Calculated properties

Q: What does PBEsol give for AlCo₃WTi₂Ge₂ in #6 (remark: doubtful: the cell and its end members may not have kept one structure)?
A: The Ti₂WCo₃Ge₃–Ti₂WCo₃Al₃ mixing energy (Amm2 endmembers as reference) is 19.38 meV atom⁻¹.